Within transition-state theory on rev-vdW-DF2//r2SCAN+rVV10 (no better than guessing on published processes), the initial uptake of bis(ethylcyclopentadienyl)ruthenium after the inhibitor (dimethylamino)trimethylsilane (100 Pa; a full layer wherever it stays) on TiN(111), with a full layer of O in the places of the next N, and H on one O in three versus methylated amorphous SiO2 (a model of SiOCH), with 2.8 Si-CH3 and 1.4 OH per nm² (precursor at 10 Pa) (remark: this method missed its lab check on sticking probabilities; first steps on ideal surfaces, not a film's selectivity; one patch of a glass that a learned potential made; the slab may have a lower form; this approach missed its lab check on selectivity; uptake on oxidised TiN is rough) is found to have a log₁₀ of the uptake-rate ratio of oxidized TiN to SiOCH at 150 °C of 10.9, a log₁₀ of the uptake-rate ratio of oxidized TiN to SiOCH at 250 °C of 7.9 and a log₁₀ of the uptake-rate ratio of oxidized TiN to SiOCH at 350 °C of 6.1.